Simulation summary

Al2CoRh3Ni2 (Fmmm) / DFT-r2SCAN (remark: doubtful) / elastic Debye temperature 485.9 K
ZrNbN2 (Pmma, #51) / DFT-PBEsol / elastic Debye temperature 674.0 K
NaCdP (P6_3/mmc, #194) / DFT-PBEsol / elastic Debye temperature 258.3 K
InAl4SbAs4 (Imm2, #44) / MACE-MPA-0 (machine-learned potential) / elastic Debye temperature 293.5 K
ZrNbRu (I4mm, #107) / DFT-HSE06 / elastic Debye temperature 425.7 K
magnesium ditantalate (MgTa2O6) (C2/m, #12) / DFT-r2SCAN / elastic Debye temperature 391.0 K
Na2BaSrAs2 (P-4m2) / HISS / elastic Debye temperature 211.0 K
NaClF6 (R-3) / PBEsol+D3(BJ) / elastic Debye temperature 203.1 K
Sr3Ca3As4P2 (P-62m, #189) / DFT-PBEsol / elastic Debye temperature 298.6 K
Ga2Al3BN2As4 (Cm, #8) / PET-MAD-S 1.6 (machine-learned potential) / elastic Debye temperature 419.3 K
Ta2VB4 (Immm) / DFT-HSE06 / elastic Debye temperature 696.1 K
RbNa2AgS2 (Pnnm, #58) / DFT-HSE06 / elastic Debye temperature 171.9 K